First-principles data

[GGA-PBEsol] ZnHgBe2SeTe3 (Pmm2): computed smallest direct gap = 1.149 eV
[GW (G₀W₀@r2SCAN)] C2N2 (Pbca): computed smallest direct gap = 9.022 eV
[DD-PBE0] C6Cl6 (P21/c), +0.5% biaxial strain in the (100) plane: computed smallest direct gap = 6.118 eV
[GW (G₀W₀@HSE06)] ordered Ba0.5Sr0.5Cl2 (P4/mmm): computed smallest direct gap = 7.997 eV
[GW (G₀W₀@r2SCAN)] GaBPAs (R3m), under biaxial strain of +2.4% in the (0001) plane: computed smallest direct gap = 1.753 eV
[HSEsol] RbKNaP (P63mc): computed smallest direct gap = 0.854 eV, median energy of the optical transitions = 3.638 eV
[HSE06@PBE] Al2Ga4P3As3 (Pm), under uniaxial strain of +1.2% in the [100] direction: computed smallest direct gap = 1.986 eV
[HSE06+D3(BJ)] Re2WS2Se4 (Cm): computed smallest direct gap = 1.002 eV
[HSE] HfSrGe2O6 (F-43m): computed smallest direct gap = 3.721 eV
[mBJ] C7H10O5 (P1), 1 GPa: computed smallest direct gap = 6.816 eV
[HSE] Ga3Ca3Si2SbO14 (P321), under biaxial strain of +1.5% in the (0001) plane: computed smallest direct gap = 5.525 eV, hole mass (harmonic mean over directions) = 3.476 m_e, energy relative to the unstrained cell = 3.090 meV/atom, mean in-plane stress, positive in tension = 2.652 GPa
[GW (G₀W₀@r2SCAN)] In2Ga5P6Sb (R3m), +1.5% biaxial strain in the (0001) plane: computed smallest direct gap = 0.856 eV
[r2SCANh] Al3BAs3Sb (Amm2), under uniaxial strain of -2% in the [001] direction: computed smallest direct gap = 1.491 eV
[LDA] In3ZnAsSe4 (P1): computed smallest direct gap = 0.636 eV
[GGA-PBEsol] ordered Zn0.5Cd0.5P4 (P-1) (remark: doubtful: the gap is so narrow that the bands may be crossed or inverted): computed smallest direct gap = 0.230 eV
[HSE] Ag6SO6 (R-3): computed smallest direct gap = 1.477 eV
[TPSSh] Sr2Ca2Sb2Se (I4/mmm): computed smallest direct gap = 1.587 eV
[GGA-PBEsol] Cu2SiS2Te (Imm2), in the Cu2GeS2Te lattice: computed smallest direct gap = 0.732 eV
[HSE12s] CdSr2Sb2 (Cmc21), in the Ba2CdSb2 lattice: computed smallest direct gap = 0.965 eV
[TPSSh] Al7Sb5As2 (R3m), under biaxial strain of -2% in the (0001) plane: computed smallest direct gap = 1.351 eV
[SOGGA] ZrSSe (Cm) (remark: doubtful: the gap is so narrow that the bands may be crossed or inverted): computed smallest direct gap = 0.312 eV
[TASK] SrRaO4 (C2/m), 12 GPa: computed smallest direct gap = 4.324 eV
[GGA-PBEsol] rock-salt NaF (Fm-3m), +0.8% biaxial strain in the (001) plane: computed smallest direct gap = 6.115 eV [expt.: unstrained NaF (NaCl structure, Fm-3m): band gap = 11.6 eV]
[HSE06+D3(BJ)] C32H16O6 (P21/c), 1 GPa: computed smallest direct gap = 1.521 eV